DFT results

According to r2SCAN+rVV10, HgPt(CN)2 in I4/mmm has a magnetic moment per atom of 0.00 μ_B/atom.
At the r2SCAN level, Cu2F5K in No. 139 shows a magnetic moment per atom of 0.00 μ_B/atom.
At the r2SCAN0 level, CsCl-type rubidium bromide in No. 221 shows a magnetic moment per atom of 0.00 μ_B/atom.
At the r2SCAN+rVV10 level, Fe4GeTe2 in No. 166 (remark: the magnetic order is undecided) shows a magnetic moment per atom of 0.00 μ_B/atom.
According to r2SCAN, Fe3MnO12Y4 in No. 14 has a magnetic moment per atom of 0.20 μ_B/atom.
According to r2SCAN, NbB3 in P63/mmc has a magnetic moment per atom of 0.00 μ_B/atom.
According to r2SCAN, ScTe2Zr in No. 194 has a magnetic moment per atom of 0.00 μ_B/atom.
According to r2SCAN+rVV10, Br2P4Si4Zn in No. 164 has a magnetic moment per atom of 0.00 μ_B/atom.
According to r2SCAN+U, Cs2WF6 in P-3m1 (remark: the magnetic order is undecided) has a magnetic moment per atom of 0.22 μ_B/atom.
According to r2SCAN+U+rVV10, CrF3 (chromium(III) fluoride) in No. 214 has a magnetic moment per atom of 0.75 μ_B/atom.
At the r2SCAN level, Bi5K3O12 in No. 6 shows a magnetic moment per atom of 0.00 μ_B/atom.
At the r2SCAN+U level, FeMgNa2O4 in No. 13 shows a magnetic moment per atom of 0.00 μ_B/atom.
According to r2SCAN+U+rVV10, Cs2VCl5 in P4/mmm has a magnetic moment per atom of 0.00 μ_B/atom.
According to r2SCAN, MnNiO8P2 in No. 12 has a magnetic moment per atom of 0.00 μ_B/atom.
According to r2SCAN, AgLaTi2O6 in R32 has a magnetic moment per atom of 0.00 μ_B/atom.
According to r2SCAN, AuBBaO3 in No. 15 has a magnetic moment per atom of 0.00 μ_B/atom.
According to r2SCAN, GaNa5S4 in No. 114 has a magnetic moment per atom of 0.00 μ_B/atom.
At the r2SCAN level, LiS2W in No. 2 shows a magnetic moment per atom of 0.00 μ_B/atom.
According to r2SCAN, Ni2O6RuTi in No. 146 has a magnetic moment per atom of 0.20 μ_B/atom.
At the r2SCAN level, CuCo3GaSe5 in C222 shows a magnetic moment per atom of 0.00 μ_B/atom.
According to r2SCAN+rVV10, Cl9Pd2Rb5 in No. 139 has a magnetic moment per atom of 0.00 μ_B/atom.
At the r2SCAN level, Ba2CoReO6 in Fm-3m shows a magnetic moment per atom of 0.00 μ_B/atom.
At the r2SCAN+D4 level, C2ClNS5 in No. 1 shows a magnetic moment per atom of 0.00 μ_B/atom.
According to PBE, CsScTe2 in No. 194 has a magnetic moment per atom of 0.00 μ_B/atom.